Calculated properties

| crystal | space group | system | theory | remark | result |
|---|---|---|---|---|---|
| low quartz (SiO2) | - | point defect Ir_Si, spin state with total moment 3 μB for defect charge 0 and 2 μB for defect charge -1, metastable form of the defect at charge -1 | HISS | such values missed their lab check | Eem^vert (e⁻ capture, initial q = 0) 3.00 eV; Franck-Condon photoionization energy for electron release from charge -1 5.15 eV; Eem for hole capture at q = -1 (vertical, if radiative) 3.82 eV; vertical optical ionization energy, hole to the valence band, initial charge state 0 5.97 eV |
| isolated slab with 2 metal-atom layers built from bulk antipolar Pbca HfO2 in the (010) orientation | - | Miller indices referred to a 10.0 × 5.2 × 5.0 Å cell, clean surface | r2SCAN+rVV10 | not checked against measurements; the film left that phase as it relaxed, and what it became depends on the search | mean Bader charge of the cations in cation layer 1, counted inward from the surface and averaged over the two faces 2.56 e |
| Mo3Te4 | R-3 | r2SCAN structure | LAK | - | specific Sharvin conductance, (0001) plane 0.0507 ×10¹⁵ S/m²; specific Sharvin conductance, (10-10) plane 0.0775 ×10¹⁵ S/m²; specific Sharvin conductance, (11-20) plane 0.0762 ×10¹⁵ S/m²; specific Sharvin conductance, (10-11) plane 0.0663 ×10¹⁵ S/m² |
| adsorbed CH3CCH on Al/Ni-terminated NiAl(110) | - | - | optB88-vdW//rev-vdW-DF2 | the same calculation in rev-vdW-DF2 missed its lab check on binding energies | adsorption free energy in the harmonic approximation at 200 °C and 10 Pa -0.64 eV; adsorption free energy in the harmonic approximation at 300 °C and 10 Pa -0.38 eV; adsorption free energy in the harmonic approximation at 400 °C and 10 Pa -0.11 eV |
| amorphous Ga-Zn-O with Ga:Zn = 2:1 | - | Ga atom (bonded to 5 O; to 4 O without the defect; 2.91 Å from the defect) at interstitial H (charge -1; as a hydroxyl; nearest metals Ga at 2.4 Å, Zn at 2.4 Å, Ga at 2.7 Å, Ga at 2.9 Å and Ga at 2.9 Å) | r²SCAN | not checked against measurements; a learned potential made the glass; metals trap two of the electrons, and in HSE06 such forms are almost never as stable as charge +1; includes a lasting rearrangement of the glass; without the cell's charged background, about 0.2 eV higher per unit of positive charge; with the core hole its sign may differ | Ga 1s binding energy shift in the initial-state approximation, relative to the Ga mean in the pristine film -0.37 eV; initial-state Ga 1s core-level binding energy shift relative to the same atom in the defect-free structure -0.30 eV |
| reaction Ru(Me-amd)2(CO)2* → Ru(Me-amd)(CO)2* + Me-amd* on Ru(0001) | - | Me-amd: N,N'-dimethylacetamidinate | rev-vdW-DF2 | this method puts whole depositions too far uphill | reaction energy with each species adsorbed separately -1.75 eV |
| isolated system of two neutral argon atoms | - | lowest electronic state found, unrestricted calculation | scalar-relativistic r2SCAN | - | expectation value of the total spin-squared operator S² at r = 1.6 Å 0.00; expectation value of the total spin-squared operator S² at r = 1.8 Å 0.00; expectation value of the total spin-squared operator S² at r = 2 Å 0.00; expectation value of the total spin-squared operator S² at r = 2.2 Å 0.00; expectation value of the total spin-squared operator S² at r = 2.4 Å 0.00; expectation value of the total spin-squared operator S² at r = 2.6 Å 0.00 |
| layered hexagonal phase of Zn0.67Mg0.33O with yttrium on 4.17% of the cation sites and a compensating cation-vacancy concentration of 2.08% of those sites, constrained to stay flat | - | zero stress, one Zn29Mg16Y2O48 special quasirandom structure (SQS) | HSE06 on r2SCAN+rVV10 geometries | not checked against measurements | energy referenced to the wurtzite polymorph 40.2 meV per formula unit |
| CHC(ads) → CH(ads) + C(ads) on Ir(211) | - | - | rev-vdW-DF2 | - | r‡(C–C), breaking bond 2.28 Å; rigid-slab imaginary frequency at the first-order saddle point, given as a positive number 255 cm⁻¹; Q_ads^TS (Bader, net) -0.67 e; ΔE_ZPE‡ for the forward reaction -0.06 eV |
| GaAs | F-43m | [100] tensile deformation with full transverse and shear relaxation | GGA-PBEsol | - | true stress σ at a tensile strain of 28.8% 18.1 GPa; true stress σ at a tensile strain of 30% 18.1 GPa; true stress σ at a tensile strain of 31.2% 17.7 GPa; true stress σ at a tensile strain of 32.5% 17.3 GPa |
| amorphous InGaZnO4 (a-InGaZnO4) | - | O atom (bonded to 2 In and 2 Zn; 3.69 Å from the defect) at an O vacancy (charge 0; the missing O was bonded to 3 In and 1 Zn; nearest metals Zn at 1.6 Å, In at 2.0 Å, In at 2.3 Å, In at 2.5 Å and Zn at 3.0 Å) | r²SCAN | not checked against measurements; a learned potential made the glass; with the core hole its sign may differ | O 1s binding energy shift in the initial-state approximation, relative to the O mean in the pristine film 0.04 eV; initial-state O 1s core-level binding energy shift relative to the same atom in the defect-free structure 0.11 eV |
| bare W(110) | - | reaction HfCp2Cl2 → C10H9Cl2Hf* + H* (by C-H scission; HfCp2Cl2 = dichlorobis(cyclopentadienyl)hafnium) at a full inhibitor layer of acetylacetone (enol) (bound by Hacac → C5H7O2* + ½ H2; 2.7 per nm²), 1.48 nm² cell, gas at 10 Pa | transition-state theory on rev-vdW-DF2//r2SCAN+rVV10 | not checked against measurements; with estimated vibrations | lg(k/s⁻¹) for the reaction starting from the adsorbed state, 250 °C -14.2 |
| diamond-cubic Ge | - | C_Ge-N_Ge complex, at the measured lattice, charge -3, atom: C with 1 N at 1.24 Å and 2 Ge at 2.05 to 2.10 Å, part of the defect | r2SCAN ΔSCF | such values missed their lab check; one k-point can split like atoms by about 0.3 eV; less sure, as charge may have moved towards the hole | C 1s core-level binding energy shift relative to substitutional C on the Ge site in charge state 0 0.19 eV; final-state contribution to the C 1s core-level shift relative to C on the Ge site in charge state 0 0.61 eV |
| amorphous Ga-Zn-O with Ga:Zn = 1:1 | - | O atom (neighbours Ga at 1.84 Å (which has 4 O), Zn at 2.05 Å (4 O), Ga at 2.06 Å (5 O), Ga at 2.29 Å (5 O); 2.44 Å from the defect) at interstitial H (charge 0; as H on metal; nearest metals Zn at 1.8 Å, Ga at 2.6 Å, Ga at 2.7 Å, Ga at 2.8 Å and Ga at 2.9 Å) | r²SCAN | a learned potential made the glass; this form is never the stable one in HSE06 | isotropic hyperfine interaction constant of the ¹⁷O nucleus -36.9 MHz; principal ¹⁷O HFCC (smallest in magnitude) -16.4 MHz; oxygen-17 principal hyperfine parameter A of intermediate magnitude -16.5 MHz; ¹⁷O HFC tensor principal value of greatest magnitude -77.8 MHz |
| hydrogen transfer from adsorbed SiHBr2 to the Si-terminated (10-11) surface of hexagonal MoSi2 to form adsorbed SiBr2 | - | - | harmonic transition-state theory on rev-vdW-DF2 | this method missed its lab check on barriers; no saddle, as the path falls straight to the products | log10 of the reverse rate constant in s⁻¹ at 300 °C, per site at unit coverages 7.2 |
| amorphous In-Ga-O with In:Ga = 1:5 | - | O atom (bonded to 3 Ga; 2.62 Å from the defect) at an O vacancy (charge 0; the missing O was bonded to 4 Ga; nearest metals Ga at 1.3 Å, Ga at 1.6 Å, Ga at 2.3 Å, Ga at 2.3 Å and Ga at 3.4 Å) | r²SCAN | not checked against measurements; a learned potential made the glass; with the core hole its sign may differ | O 1s binding energy shift in the initial-state approximation, relative to the O mean in the pristine film -0.25 eV; initial-state O 1s core-level binding energy shift relative to the same atom in the defect-free structure 0.45 eV |
| β-Si3N4(0001) with 6.0 OH/nm² and 6.0 NH/nm² | - | reaction O-[C3H9Si]* + MoO2Cl2 → O-MoOCl2(O[C3H9Si])* at a full inhibitor layer of (dimethylamino)trimethylsilane (bound by SiMe3(NMe2) + H* → SiC3H9* + C2H7N; 2.0 per nm²), lateral cell area: 1.50 nm² | optB88-vdW//r2SCAN+rVV10 | not checked against measurements; the slab has a lower form | transition-state level, with the zero of energy at the separated reactants 1.73 eV; energy barrier with respect to the adsorbed state 2.20 eV; ΔE, separated reactants → adsorbed products -0.35 eV |
| Zr(CH3)2 adsorbed on Si-terminated ZrSi2(021) (axes c < a < b) | - | - | rev-vdW-DF2 | - | adsorbate net charge from Bader charge analysis 0.57 e; adsorption-induced work function change at a coverage of one adsorbate per 0.92 nm² -0.44 eV; highest harmonic vibrational frequency of the adsorbate 3016 cm⁻¹ |
| O vacancy in amorphous In–Ga–Zn–O with a cation ratio In:Ga:Zn of 10:1:1 | - | 177-atom supercell, sample 3 | HISS | a learned potential made the glass; not checked against measurements; the highest saddle's energy is only estimated; corrected for the glass's own relaxation | migration energy for long-range transport measured from the global-minimum site, charge state +2 1.47 eV |
| adsorbed SiBr4 on Si-terminated C54-TiSi2(111) | - | - | rev-vdW-DF2 | - | change in zero-point energy upon adsorption 0.02 eV; adsorbate net charge from Bader charge analysis -0.04 e; adsorption-induced work function change at a coverage of one adsorbate per 1.36 nm² -0.09 eV; highest harmonic vibrational frequency of the adsorbate 471 cm⁻¹ |
| Al2O3 on (0001) Al0.25Ga0.75N | - | Al atom (bonded to 4 O at 1.78 to 1.88 Å; 2.0 Å from the defect's centre; 4.9 Å into the amorphous Al2O3 from the interface at the Ga face (0001) of Al0.25Ga0.75N) at an O vacancy (charge 0; 3.9 Å into the amorphous Al2O3 from the interface at the N face (000-1) of Al0.25Ga0.75N) in a stack | r2SCAN ΔSCF on HSE06 geometries | atoms' shifts narrowly missed their lab check; one small model of the interface; the glass has partly ordered; the frozen core made Al's shifts 12% off in test molecules | Al 2p CLS vs. the same atom with the defect absent -0.25 eV |
| bare Mo(110) surface | - | O atom (bonded to H and C, and to Mo of the surface) of intact adsorbed BuOH, at a coverage of 0.89/nm² | r2SCAN ΔSCF on r2SCAN+rVV10 geometries | its lab check passed, but had no case like this | O 1s binding energy (referenced to the Fermi level, calibrated to one measured line) 533.51 eV |
| alpha-Al2O3 | - | point defect C_O, BTE-RTA, T = 300 K, n_def = 1 × 10^20 cm^-3, charge q = +4, C relaxed into a vacancy–C_i-like complex, phonon–electron scattering omitted | HSE06 (partly with r2SCAN force constants) + T-matrix and Boltzmann transport | the same calculation in r2SCAN missed its lab check on dopants that give free carriers; the defect's scattering is probably a little low | phonon frequency at 50% cumulative lattice thermal conductivity 3.6 THz; MFP at the 50% point of the phonon thermal conductivity accumulation function 72 nm |
| a free-standing (010) film of 6 cation layers cut from polar orthorhombic (Pca21) Hf0.5Zr0.5O2 | - | polar axis c, Hf and Zr in alternate planes, with 1 × (O replaced by 2 F) on each face per 27 Å² cell | r2SCAN+rVV10 | not checked against measurements; the k-mesh can miss a band edge | χ (bulk CBM, two-surface average) 4.34 eV |